Compound  Symmetry  Case  Functional  Remark  Result
Cs3RbHg2Sn2  Pm  V_{Rb}× defect, calculated in a cell of 32 atoms  CAM-B3LYP  -  net μ_spin per cell 1 Bohr magnetons; largest local spin magnetic moment μ_spin 0.219 Bohr magnetons
ilmenite-type CuVO3  R-3  Pb_{V} defect, 1 of 8 replaced  LDA  -  net μ_spin per cell 1 Bohr magnetons; largest local spin magnetic moment μ_spin 0.148 Bohr magnetons
scheelite-type barium molybdate(VI)  I41/a  Sn_{Mo} defect, 1 of 8 replaced  DD-r2SCANH  -  net μ_spin per cell 2 Bohr magnetons; largest local spin magnetic moment μ_spin 0.475 Bohr magnetons
hexagonal rubidium hexafluorogermanate  P63mc  Rb_{i}× defect, calculated in a cell of 36 atoms  r2SCAN+D3(BJ)-ATM  doubtful  net μ_spin per cell 0.440 Bohr magnetons; largest local spin magnetic moment μ_spin 0.159 Bohr magnetons
Cd4ZnS4Te  R3m  Au_{Cd} defect (site 4 of 4), 1 of 16 replaced  r2SCAN  doubtful  net μ_spin per cell 0.261 Bohr magnetons; largest local spin magnetic moment μ_spin 0.029 Bohr magnetons
Sr3ScCrO6  R-3c  Cl_{O} defect, 1 of 24 replaced  r2SCAN+rVV10  not the ground state  net μ_spin per cell 11 Bohr magnetons; largest local spin magnetic moment μ_spin 2.477 Bohr magnetons
double perovskite NaLa2RuO6  -  Re_{Ru} defect, 1 of 4 replaced  r2SCAN  not the ground state  net μ_spin per cell 7 Bohr magnetons; largest local spin magnetic moment μ_spin 1.726 Bohr magnetons
CaAl2O4 (calcium monoaluminate)  P21/m  C_{O} defect (site 3 of 4), 6.25% C doping  PBEsol  -  net μ_spin per cell 2 Bohr magnetons; largest local spin magnetic moment μ_spin 1.032 Bohr magnetons
Ba2Mg2Sb2O  P63/mmc  V_{Sb}× defect, calculated in a cell of 42 atoms  PBEsol  doubtful  net μ_spin per cell 0.334 Bohr magnetons; largest local spin magnetic moment μ_spin 0.008 Bohr magnetons
YSc4AlN6  Cm  V_{Sc}× defect (site 4 of 4), calculated in a cell of 24 atoms  PBEsol  doubtful: the moment doesn't fit the electron count, so bands are partly filled on this k-mesh  net μ_spin per cell 1.555 Bohr magnetons; largest local spin magnetic moment μ_spin 0.284 Bohr magnetons
Ba2RuInO6  Fm-3m  Cd_{In} defect, 1 of 4 replaced  LDA  not the ground state  net μ_spin per cell 11 Bohr magnetons; largest local spin magnetic moment μ_spin 1.783 Bohr magnetons
MgCu2SiS4  Pmn21  Re substituting for Si, 1 in 4  PBEsol  -  net μ_spin per cell 1 Bohr magnetons; largest local spin magnetic moment μ_spin 0.445 Bohr magnetons
scheelite-type scandium orthovanadate  I41/a  Nb_{Sc} defect, 1 of 8 replaced  SCAN+rVV10  -  net μ_spin per cell 2 Bohr magnetons; largest local spin magnetic moment μ_spin 0.911 Bohr magnetons
FePd5Au2  I4/mmm  Cr_{Fe} defect, 1 of 4 replaced  HISS  doubtful: the cells may be in different spin or electronic states, so their differences needn't come from the stated change  net μ_spin per cell 0.756 Bohr magnetons
AgCu2PS4  Pmn21  Ir substituting for Ag, 1 in 4  r2SCAN  -  net μ_spin per cell 2 Bohr magnetons; largest local spin magnetic moment μ_spin 0.816 Bohr magnetons
Li3RuO4  P2/c  V_{O}× defect (next to 4 Li and 2 Ru), calculated in a cell of 32 atoms  r2SCAN  -  net μ_spin per cell 0.000 Bohr magnetons; largest local spin magnetic moment μ_spin 1.675 Bohr magnetons